Simulation summary

* GaAlBP3 [Imm2]: EV93 hole mass (harmonic mean over directions) 0.309 m_e
* KNaMnH6 [P42/mmc]: AM05 hole mass (harmonic mean over directions) 1.949 m_e, largest spin moment on one atom 2.999 μB